Calculated properties

Calculations on the reaction O-H* + SiMe2(NMe2)2 → O-SiMe2(NMe2)* + HNMe2 (SiMe2(NMe2)2 = bis(dimethylamino)dimethylsilane) on β-Si3N4(0001) with 6.0 OH/nm² and 6.0 NH/nm² (at a gas pressure of 10 Pa, in a 1.50 nm² simulation cell) with transition-state theory on ωB97M-V//r2SCAN+rVV10 (remark: not checked against measurements; the slab has a lower form) yield an E_A (Arrhenius) for volatile product desorption at 250 °C of 0.71 eV and a base-10 logarithm of the product desorption rate constant in s⁻¹ at 250 °C of 9.7.
Calculations on the reaction [C2F3O2]* + Ru(tmm)(CO)3 → [C2F3O2]Ru(tmm)(CO)2* + CO (Ru(tmm)(CO)3 = tricarbonyl(trimethylenemethane)ruthenium) at a full inhibitor layer of CF3COOH (bound by CF3COOH + OH* → C2O2F3* + H2O; 3.4 per nm²) on amorphous SiO2 with 4.1 OH per nm² (1.45 nm² cell, gas at 10 Pa) with transition-state theory on HSE06-D3(BJ)//r2SCAN+rVV10 (remark: not checked against measurements; one patch of a glass that a learned potential made; the slab has a lower form; with estimated vibrations) yield an E_A (Arrhenius) for volatile product desorption at 250 °C of 0.34 eV and a base-10 logarithm of the product desorption rate constant in s⁻¹ at 250 °C of 11.9.
Calculations on the reaction O-H* + PCl3 → O-PCl2* + HCl on amorphous Al2O3 with 7.2 OH/nm² (at a gas pressure of 10 Pa, in a 1.11 nm² simulation cell) with transition-state theory on optB88-vdW//r2SCAN+rVV10 (remark: not checked against measurements; one patch of a glass that a learned potential made; other bonds change too; the slab has a lower form) yield an E_A (Arrhenius) for volatile product desorption at 250 °C of 0.44 eV and a base-10 logarithm of the product desorption rate constant in s⁻¹ at 250 °C of 10.7.
With transition-state theory on ωB97M-V//r2SCAN+rVV10, we obtain for the reaction O-H* + HfCl4 → O-HfCl3* + HCl at a full inhibitor layer of hexanethiol (bound by HexSH + OH* → C6H13S* + H2O; 4.2 per nm²), less one molecule per cell, on amorphous HfO2 with 6.7 OH/nm² (at a gas pressure of 10 Pa, in a 1.19 nm² simulation cell) (remark: not checked against measurements; one patch of a glass that a learned potential made; the separated products may be too high; with estimated vibrations) an E_A (Arrhenius) for volatile product desorption at 250 °C of 0.20 eV and a base-10 logarithm of the product desorption rate constant in s⁻¹ at 250 °C of 12.3.
With transition-state theory on optB88-vdW//r2SCAN+rVV10, we obtain for the reaction Ru(tmm)(CO)3 → Ru(tmm)(CO)2* + CO (Ru(tmm)(CO)3 = tricarbonyl(trimethylenemethane)ruthenium) at a full inhibitor layer of trimethoxy(propyl)silane (bound by Si(nPr)(OMe)3 + H* → SiC5H13O2* + CH4O; 1.6 per nm²) on amorphous Ta2O5 with 4.7 OH per nm² (1.27 nm² cell, gas at 10 Pa) (remark: not checked against measurements; one patch of a glass that a learned potential made; the slab has a lower form; with estimated vibrations) an E_A (Arrhenius) for volatile product desorption at 250 °C of 0.30 eV and a base-10 logarithm of the product desorption rate constant in s⁻¹ at 250 °C of 11.5.
With transition-state theory on optB88-vdW//r2SCAN+rVV10, we obtain for the reaction [C6H13S]* + Ru(tmm)(CO)3 → [C6H13S]Ru(tmm)(CO)2* + CO (Ru(tmm)(CO)3 = tricarbonyl(trimethylenemethane)ruthenium) at a full inhibitor layer of hexanethiol (bound by HexSH → C6H13S* + ½ H2; 5.7 per nm²) on pristine Ru(0001) (at a gas pressure of 10 Pa, in a 1.57 nm² simulation cell) (remark: not checked against measurements; a spectator ligand has slipped on or left its metal; with estimated vibrations) an E_A (Arrhenius) for volatile product desorption at 250 °C of 1.25 eV and a base-10 logarithm of the product desorption rate constant in s⁻¹ at 250 °C of 2.6.
Calculations on the reaction C4H10O3P* + H2O → BuPO3H2 + OH* at a full inhibitor layer of butylphosphonic acid (bound by BuPO3H2 + OH* → PC4H10O3* + H2O; 4.5 per nm²) on m-ZrO2(-111) hydroxylated with 4.5 bridging OH nm⁻² (at a gas pressure of 10 Pa, in a 1.33 nm² simulation cell) with transition-state theory on HSE06-D3(BJ)//r2SCAN+rVV10 (remark: r2SCAN+rVV10 missed its lab check on layers' densities and losses; other bonds change too; the reference surface relaxed to a lower form) yield an E_A (Arrhenius) for volatile product desorption at 250 °C of 1.61 eV and a base-10 logarithm of the product desorption rate constant in s⁻¹ at 250 °C of 5.3.
Calculations on the reaction O-H* + Si(nPr)(OMe)3 → O-Si(nPr)(OMe)2* + MeOH (Si(nPr)(OMe)3 = trimethoxy(propyl)silane) on Cu2O(100) with 5.6 bridging OH per 100 Å² (model for the native oxide on copper) (at a gas pressure of 10 Pa, in a 1.43 nm² simulation cell) with transition-state theory on optB88-vdW//r2SCAN+rVV10 (remark: not checked against measurements) yield an E_A (Arrhenius) for volatile product desorption at 250 °C of 0.51 eV and a base-10 logarithm of the product desorption rate constant in s⁻¹ at 250 °C of 11.5.